Calculated properties

| crystal | symmetry | method | remark | result |
|---|---|---|---|---|
| monoclinic SnSc₆Sb₅ | C2/m, #12 | r²SCAN+rVV10 | metallic, and in good metals electrons carry most of the heat | K/μ 2.10; longitudinal sound velocity 4.62 km/s; transverse elastic wave velocity vt 2.49 km/s; average sound velocity 2.78 km/s; characteristic Debye temperature Θ 283 K; minimum phonon thermal conductivity 0.62 W/mK |
| triclinic TeSe | P1, #1 | r²SCAN+rVV10 shifted to the HSE06 gap | - | theoretical energy difference ΔE (absorption onset minus band gap) 0.10 eV; direct absorption edge (α = 10 μm⁻¹) 1.60 eV; α_direct at λ = 589 nm 32 per μm; ideal PCE at 0.5 μm absorber thickness (direct transitions only) 28.7 % |
| monoclinic Pd₂La₅Ge₅ | C2/m, #12 | r²SCAN | - | mean imaginary dielectric constant ε₂ due to interband transitions at wavelengths of 800 to 2500 nm 32 |
| monoclinic TiZr₃Mg | C2/m, #12 | r²SCAN | - | V/N 21.9 A^3/atom |
| Mg5Ga4Bi | P4/mmm | r²SCAN | - | reflectance (λ = 450 nm) 68 %; reflectance (λ = 550 nm) 82 %; reflectance (λ = 633 nm) 93 %; reflectance (λ = 650 nm) 94 % |
| orthorhombic Gd₂Te₃ | Pnma, #62 | r²SCAN+rVV10 | - | c-axis hole mass mh,c 0.38 m0; mh* (∥ a) 0.60 m0; mh* along b 1.7 m0 |
| layered Ti₃Li₂O₇ | - | r²SCAN | - | theoretical minimum direct energy gap 3.57 eV |
| cubic CoFeTiHf | F-43m, #216 | r²SCAN + SOC | - | Hf orbital moment for magnetization along the a axis -0.010 μB; Ti orbital moment for magnetization along the a axis -0.034 μB; Fe orbital moment for magnetization along the a axis 0.017 μB; Co orbital moment for magnetization along the a axis 0.053 μB |
| orthorhombic Sn₄Cu₄Gd₃ | Immm, #71 | r²SCAN | - | Sn 5s PDOS per atom integrated over occupied states 1.4; occupied Sn 5s band center relative to the Fermi level -7.79 eV; Sn 5p PDOS per atom integrated over occupied states 3.2; occupied Sn 5p band center relative to the Fermi level -2.64 eV |
| monoclinic TiPu₂Li₃S₆ | C2/m, #12 | r²SCAN | - | Pu 6d PDOS per atom integrated over occupied states 2.1; Pu 5f PDOS per atom integrated over occupied states 5.3; plutonium 5f band centre (filled states only, valence band top at zero) -0.87 eV; Ti 3d PDOS per atom integrated over occupied states 2.6; titanium 3d band centre (filled states only, valence band top at zero) -2.57 eV; S 3p PDOS per atom integrated over occupied states 4.8 |
| orthorhombic VIrTe₄ | Pmn2₁, #31 | r²SCAN+rVV10 | - | Te 5p PDOS per atom integrated over occupied states 4.2; occupied Te 5p band center relative to the Fermi level -3.12 eV |
| tetragonal Al₄ZnBa₂Si₃ | P-4m2, #115 | r²SCAN | - | Ba 5p PDOS per atom integrated over occupied states 5.9; occupied Ba 5p band center relative to the Fermi level -13.92 eV; Zn 3d PDOS per atom integrated over occupied states 10; occupied Zn 3d band center relative to the Fermi level -7.65 eV; Al 3p PDOS per atom integrated over occupied states 2.3; occupied Al 3p band center relative to the Fermi level -3.95 eV |
| cubic HfSb | P2₁3, #198 | r²SCAN | - | closest Hf–Sb contact distance 2.92 Å |
| ScPt2Si2 | P4/nmm | r²SCAN | - | interband contribution to ε2 at 3 eV 14; interband contribution to ε2 at 5 eV 7.6 |
| NbV4W5 | P4/mmm | r²SCAN | - | Nb 4d PDOS per atom integrated over occupied states 4.3; occupied Nb 4d band center relative to the Fermi level -2.28 eV; V 3d PDOS per atom integrated over occupied states 3.9; occupied V 3d band center relative to the Fermi level -1.59 eV; W 5d PDOS per atom integrated over occupied states 5.0; occupied W 5d band center relative to the Fermi level -2.15 eV |
| rhombohedral In₂ZnS₄ | - | r²SCAN + SOC | - | energy separation of the spin-split valence bands 0.00 meV; conduction-electron spin splitting 0.00 meV |